First-principles data

At the r²SCAN level, an In atom (with a share of the trapped electrons; neighbours O at 2.06, 2.13, 2.29 and 2.40 Å; nearest metal In at 2.76 Å; 2.03 Å from the defect) at an O vacancy (charge 0; the missing O was bonded to 4 In; nearest metals In at 2.0 Å, In at 2.1 Å, In at 2.5 Å, In at 2.5 Å and Ga at 3.5 Å) in InGaZnO$_{4}$ (amorphous, low density, 5.53 g/cm³) (remark: a learned potential made the glass) shows a gain of s electrons in the atom's sphere (relative to the same atom without the defect) of 0.11.